1. Ti5Zn3 (P4/mmm): DFT (r2SCAN) density of states at the Fermi level 0.74 per eV per atom
2. YAu4Zn3 (R-3m): DFT (r2SCAN) density of states at the Fermi level 0.37 per eV per atom